harmonic transition-state theory on optB88-vdW//rev-vdW-DF2 run on Al(CH3)F2(ads) → Al(CH3)F(ads) + F(ads) on Al-terminated Al3Ta(110) (remark: the same calculation in rev-vdW-DF2 missed its lab check on barriers) finished: log10 of the forward rate constant in s⁻¹ (200 °C) = 5.4, log10 of the forward rate constant in s⁻¹ (300 °C) = 6.9, log10 of the forward rate constant in s⁻¹ (400 °C) = 7.9, log10 of the backward rate constant in s⁻¹ (300 °C, per site at unit coverages) = 13.1, log10 of the reaction probability per collision from the gas (300 °C) = 0.0
LAK on r²SCAN geometries run on amorphous InGaZnO4 with a low mass density of 4.75 g cm⁻³, Ga atom (bonded to 4 O; 3.68 Å from the defect) at an O vacancy (charge +2; the missing O was bonded to 3 In; nearest metals In at 2.2 Å, In at 2.3 Å, In at 2.6 Å, Ga at 3.3 Å and Zn at 3.7 Å) (remark: such values missed their lab check; a learned potential made the glass; includes a lasting rearrangement of the glass) finished: quadrupole coupling C_Q of ⁷¹Ga = 12.7 MHz
harmonic transition-state theory on RPBE//rev-vdW-DF2 run on CH3C(CH2)NCCHN* → CH3C(CH)NCCHN* + H* on Al/Co-terminated CoAl(110) finished: log10 of the forward rate constant in s⁻¹ (200 °C) = 11.3, log10 of the forward rate constant in s⁻¹ (300 °C) = 11.7, log10 of the forward rate constant in s⁻¹ (400 °C) = 12.0, log10 of the backward rate constant in s⁻¹ (300 °C, per site at unit coverages) = 6.6
r²SCAN+rVV10 run on SiMe3(OMe) adsorbed on β-Si3N4(0001) with 6.0 NH2 and 6.0 NH per nm², molecular adsorption, coverage 0.67 nm⁻² finished: net Bader charge on the adsorbate = 0.00 e, vacuum level shift on adsorption = -0.22 eV
harmonic transition-state theory on rev-vdW-DF2 run on elementary step MoO(NH)* → Mo(NH)* + O* on β-Mo2N(001) (Mo/N termination) (remark: this method missed its lab check on barriers; the program warned about an electronic state; the saddle has no imaginary mode on a rigid slab) finished: log10 of the backward rate constant in s⁻¹ (300 °C, per site at unit coverages) = 7.8
LDA on r²SCAN+rVV10 geometries run on substitutional La_Zr defect at the (010) 180° domain wall of Pca2_1 ZrO2, tetragonal motif maintained across the boundary, polar layers not offset, defect with charge -1 at (0, 0, 0) in the paraelectric parent cell, 54 Å² of boundary per defect, boundary motion via O ions shifting inside their own cation tetrahedra (remark: not checked against measurements; the wall slides freely from some places; uncorrected for its images' field, which can attract the wall) finished: barrier for the wall to step through the defect (easier direction) = 0.230 eV, barrier for the wall to step through the defect (harder direction) = 0.283 eV, highest overall climb for the wall to pass the defect (easier direction) = 0.453 eV, highest overall climb for the wall to pass the defect (harder direction) = 0.454 eV
r²SCAN+rVV10 run on SnO2(110) (rutile, P4_2/mnm, clean surface), etch step CH3F(g) → CH3 (on 1 O) + F (on 1 Sn) (CH3F breaking its C-F bond), cell area 1.29 nm² (remark: not checked against measurements; sensitive to the slab's thickness) finished: activation barrier (from the adsorbed state) = 1.48 eV, transition-state energy (relative to the separated reactants) = 0.54 eV, reverse barrier = 2.83 eV
r²SCAN on r²SCAN+rVV10 geometries run on H_i⁺ bonded to O at the 180° domain boundary on the (010) plane in polar Pca2₁ HfO2, q = +1, O site (CN 4), defect at frac. coords. (0.25, 0.25, 0.25) of the nonpolar parent, Pbca-type DW with tetragonal mode flipped and polar layers in register, DW area 53 Å²/defect (remark: not checked against measurements; the proton changes its anion as the wall passes; uncorrected for its images' field, which can attract the wall; the defect changes its form as the wall passes) finished: size of its energy difference between the two domains = 0.001 eV
scalar-relativistic r²SCAN run on isolated H⁰–Rh⁰ atom pair, state: lowest found, ratio: interaction energy / unscreened nuclear repulsion energy (remark: not checked against measurements) finished: screening function (0.6 Å apart) = 0.0526, screening function (0.7 Å apart) = 0.0333, screening function (0.8 Å apart) = 0.0204, screening function (0.9 Å apart) = 0.0115, screening function (1 Å apart) = 0.00515, screening function (1.1 Å apart) = 0.000657
r2SCAN meta-GGA run on β-Ga2O3, Zn_Ga, energetically preferred configuration in each charge state (remark: not checked against measurements) finished: lowest principal value of the elastic dipole (positive if it expands the crystal) (charge -1, Fermi level at the valence band top) = 4.0 eV, middle principal value of the elastic dipole (positive if it expands the crystal) (charge -1, Fermi level at the valence band top) = 4.4 eV, highest principal value of the elastic dipole (positive if it expands the crystal) (charge -1, Fermi level at the valence band top) = 5.1 eV
RPBE//rev-vdW-DF2 run on C2H5 adsorbed on Al/Sc-terminated Al3Sc(111) (remark: the same calculation in rev-vdW-DF2 missed its lab check) finished: formation energy (against CH4(g) and H2(g)) = 1.70 eV
r²SCAN+rVV10 run on (101) surface of α-cristobalite SiO2 with 4.9 Q³ silanols/nm², band of the rock of CH2 bonded to C and N (mixed with the rock of CH3 bonded to C; the lower in wavenumber of 2 such; 2 modes per cell) at the reacting site after the step O-H* + Hf(NEtMe)4 → O-Hf(NEtMe)3* + HNEtMe, 1.6 nm² surface cell (remark: not checked against measurements; the product may have lower forms) finished: infrared intensity (per cell, field normal to the surface) = 0.4 km/mol
HSE06 hybrid DFT run on diamond (C), V_C, charge -2, spin 1, about C3v symmetry, nucleus: C with 4 C at 1.49 to 1.55 Å, 1.49 Å from the atom with the most spin, mean of 3 alike finished: isotropic ¹³C hyperfine coupling a = -10.2 MHz, axial ¹³C hyperfine coupling b (A∥ = a + 2b) = 0.66 MHz, net spin on the atom (in its Voronoi cell) = -0.007 electrons, net s spin on the atom (in its PAW sphere) = -0.003 electrons, net p spin on the atom (in its PAW sphere) = -0.013 electrons
HSE06 on r²SCAN geometries run on amorphous InZnO_x (In/Zn = 1/1), Zn atom (bonded to 4 O; 2.81 Å from the defect) at interstitial H (charge -1; as a hydroxyl; nearest metals Zn at 2.7 Å, In at 2.7 Å, In at 2.8 Å, Zn at 2.8 Å and In at 3.0 Å) (remark: such values missed their lab check; a learned potential made the glass; it may ionize in a larger cell; metals trap two of the electrons, and in HSE06 such forms are almost never as stable as charge +1; includes a lasting rearrangement of the glass) finished: quadrupole coupling C_Q of ⁶⁷Zn = 27.7 MHz
r²SCAN+rVV10 run on amorphous SiCN:H with a hydrogen content of 21 at.% (simulation cell Si46N32C26H28), reaction Si-H + NH3 → Si-NH2 + H2 of one molecule with one Si-H bond, at one 1.49 Å bond picked for a low product, with the attacked Si bonded to 1 H, 2 N and 1 C, and the leaving H to 1 Si, in the product (remark: the glass is a bond-switching model) finished: Bader charge of the attacked Si = 3.00 e, Bader charge of the molecule's N = -1.62 e
B3LYP-D4/C-PCM run on second transition state in the aqueous cleavage of the Ge-Ge bond of Ge(GeH3)(SiH3)(OH)-GeH3 (a cluster model of SiGe) by F⁻, 3 further explicit waters, etchant at 1 mol/L, direct path with no adduct; at this point: H transfer finished: Ge-Ge distance (bond to the leaving group) = 4.121 Å, magnitude of the imaginary frequency = 1394 cm-1
ωB97M-V//ωB97X-D3(BJ) run on gaseous CHClBrI, name: bromochloroiodomethane finished: I 5p share of the extra electron's orbital in the fragmented anion = 98 %, root-mean-square radius of the extra electron's orbital in the fragmented anion = 1.6 Å
B2GP-PLYP-D3(BJ)//ωB97X-D3(BJ) run on the gas-phase dissociative ionization e⁻ + BMe2(OMe) → BMe2⁺ + OCH3 + 2 e⁻ (remark: not checked against measurements) finished: thermochemical threshold energy at 0 K = 11.80 eV
DD-r²SCAN run on alpha-Al2O3, As_O, energetically preferred configuration in each charge state (remark: not checked against measurements) finished: transition level above valence band (+1/0) = 4.80 eV, pressure coefficient of the transition level's height above the valence band (+1/0) = 1 meV/GPa, pressure coefficient of the transition level's depth below the conduction band (+1/0) = 49 meV/GPa
r²SCAN-D4//ωB97X-D3(BJ) run on AsF⁻ formation by electron attachment to gas-phase AsHF with loss of a neutral hydrogen atom (remark: not checked against measurements) finished: thermochemical threshold energy at 0 K = 1.80 eV
PBE0-D3(BJ) run on gaseous W(OMe)5 finished: dipole moment = 1.21 D, HOMO energy = -4.72 eV, calculated HOMO-LUMO gap = 3.36 eV, zero-point energy = 550.2 kJ/mol, standard entropy at 298 K = 581 J/(mol K), harmonic wavenumber of the strongest infrared band = 1103 cm-1
optB88-vdW//rev-vdW-DF2 run on adsorbed CH3CCH on the Si-terminated (011) facet of IrSi (axes chosen so that b < a < c) (remark: the same calculation in rev-vdW-DF2 missed its lab check) finished: adsorption energy (negative if bound) = -1.98 eV, formation energy (against CH4(g) and H2(g)) = 2.79 eV
ωB97X-D3(BJ) run on pre-abstraction complex for Al(CH3)2Cl + OH → Al(CH2)(CH3)Cl + H2O (gas phase), spin doublet finished: C-H distance (bond that the reaction breaks) = 1.09 Å, C-H Mayer bond order (bond that the reaction breaks) = 0.95, O-H distance (bond that the reaction forms) = 3.11 Å, O-H Mayer bond order (bond that the reaction forms) = 0.00
RPBE//rev-vdW-DF2 run on decomposition of adsorbed CH3CH to adsorbed CH3 and adsorbed CH on the Mo(110) surface finished: activation barrier from the adsorbed reactant = 0.96 eV
DFT-LDA run on polar orthorhombic (Pca21) ZrO2 with Ca on 3.12% of the cation sites, compensating vacancies on 1.56% of the O sites and uncompensated vacancies on 1.56% of the O sites, stress-free, one quasi-random Zr31CaO62 cell, uniform polarization reversal with the polar and spacer layers swapping roles (remark: the same calculation in r2SCAN+rVV10 missed its lab check; real films switch at far lower fields) finished: intrinsic coercive field from the path's steepest slope (forward) = 8.2 MV/cm, intrinsic coercive field from the path's steepest slope (backward) = 6.4 MV/cm
r²SCAN + Boltzmann transport with a constant mean free path run on IrTiGe in Pnma, DFT-r2SCAN optimised structure, b_0 < a_0 < c_0 (remark: this method missed its lab check; the bands' parts of the mean Hall coefficient nearly cancel, so unequal scattering could change even its sign) finished: apparent carrier density from the size of the mean Hall coefficient at 295 K = 12.4 ×10²² cm⁻³, Hall mobility at 295 K per nm of mean free path = 0.296 cm²/(V s)
r²SCAN with HSE06 band edges run on LiNbO3-type TaLiO3, B_O, dopant-favourable growth limit, (Δμ_B, Δμ_O) = (-0.67, -4.06) eV with respect to the elements (remark: an unsure finite-size correction; not checked against measurements) finished: formation energy with Fermi level at valence band top (charge +5) = -15.82 eV, formation energy with Fermi level in mid gap = -2.22 eV
rev-vdW-DF2 run on Ru(CO)(acac) adsorbed on the (10-15) facet of Ru, acac: acetylacetonate finished: net Bader charge on the adsorbate = -0.92 e, work function change on adsorption (one adsorbate per 1.69 nm²) = -0.17 eV, highest harmonic wavenumber of the adsorbate = 3069 cm-1
rev-vdW-DF2 on r²SCAN+rVV10 geometries run on amorphous SiBCN with 8 at.% H (Si28B24N54C8H10 model), reaction B-N + H2O → B-OH + H-N of one molecule with one B-N bond, for one representative 1.43 Å B–N bond, attacked B coordinated by 3 N, leaving N by 3 B, at 111° and 123° to the breaking bond (remark: not checked against measurements; the glass is a bond-switching model; this glass's gap and easiest reactions may be those of defects) finished: energy of the molecule beside the bond before it reacts (relative to the free gas and the empty glass) = -0.66 eV
r²SCAN ΔSCF on r²SCAN+rVV10 geometries run on unpassivated silicon (100) in the p(2×2) tilted-dimer structure, C atom (bonded to 3 F and C; one of 2 alike) of intact adsorbed hexafluoroacetylacetone (enol), adsorbed at a surface density of 0.85 × 10¹⁴ per cm² (remark: not checked against measurements) finished: initial-state part of the C 1s shift (relative to C bonded to 3 F and C in gaseous Hhfac, 1.32, 1.34, 1.35 and 1.54 Å from its heavy neighbours) = -0.19 eV
transition-state theory on ωB97M(2)//PBE0-D3(BJ) with Lindemann falloff run on gas-phase reaction cyclo[C(CH2CH3)(SiH3)CHCHCHCH] → cyclo[CH(CH2CH3)CHCHCHCH] + SiH2 (remark: the same calculation in ωB97M-V missed its lab check on main-group rates) finished: log10 of the rate constant in s⁻¹ (300 °C, in 100 Pa of N2) = -12.8
DFT (PBEsol) run on ZrAl3 in I4/mmm, site-exchange disorder, Al3Zr-type structure, Bragg-Williams order parameter 0.00, 1 for perfect order and 0 for a random alloy (remark: the lattice partly rebuilt itself on relaxing; a cell changed shape, which a film might not allow) finished: root-mean-square displacement of the atoms from their lattice sites = 0.54 Å, largest principal strain against the perfect crystal at equal volume (in any cell, uncertain by up to 2 points) = 10.8 %